First-principles data

TiWO5 (Amm2), +4.5% [001] uniaxial strain / r²SCAN (remark: doubtful) / average DOS within approximately ±0.2 eV of the Fermi level 0.051 states/eV per atom
Rb2Sn2O5 (P4/mmm) / r²SCAN / average DOS within approximately ±0.2 eV of the Fermi level 0.068 states/eV per atom